{"formula": "Ba2TiMnSe6", "sg": "P-3m1, No. 164", "case": "biaxially strained by +1.5% in the (0001) plane", "xc": "SevenNet-l3i5 (machine-learned potential)", "remark": "not the ground state", "energy relative to the unstrained cell [meV/atom]": 2.383, "mean in-plane stress, positive in tension [GPa]": 0.945}
{"formula": "CuGaSTe", "sg": "I2_12_12_1, No. 24", "xc": "PET-MAD-S 1.6 (machine-learned potential)", "volume [Å³/atom]": 22.7}
{"formula": "Ba2Zn2SiGa", "sg": "P-6m2", "xc": "DFT (PBEsol)", "resistivity times mean free path, ρλ (in the basal plane) [10⁻¹⁶ Ω m²]": 17.28, "resistivity times mean free path, ρλ (along c) [10⁻¹⁶ Ω m²]": 258.1, "Poisson's ratio (Hill average)": 0.281, "longitudinal speed of sound in a polycrystal [km/s]": 3.722, "transverse speed of sound in a polycrystal [km/s]": 2.054, "elastic Debye temperature [K]": 228.2}
{"formula": "Hf2MoPt", "sg": "P4/mmm", "xc": "HISS", "calculated band gap [eV]": 0.00}